DFT results

Compound, Theory, "Hf–N distance in the transition state, breaking bond [angstrom]", "Imaginary frequency of the transition state (magnitude, rigid slab) [cm⁻¹]", net QTAIM charge on the adsorbate in the transition state [e], ZPVE correction to the forward barrier height [eV]
reaction Hf(HN(CH3)2)CpN* → HfCpN* + HN(CH3)2* on Hf/N-terminated HfN(100), rev-vdW-DF2, 2.60, 128, -0.52, -0.04